Simulation summary

Compound & Space group & Case & Method & Result \\
\hline
PdNi intermetallic & R$\bar{3}$m, rhombohedral & - & vdW-DF2 & density of states N(E) averaged over approximately E$_{F}$ ± 0.2 eV 1.478 states/eV per atom; ⟨v$_{F}$⟩ 2.953 10⁵ m/s; spin polarization ratio near the Fermi energy -79.01 %; maximum local spin moment 0.780 Bohr magnetons \\
gamma′-TiNi$_{3}$ (111) & - & 8.2 Å film & r2SCAN+rVV10 & density of states N(E) averaged over approximately E$_{F}$ ± 0.2 eV 0.925 states/eV per atom \\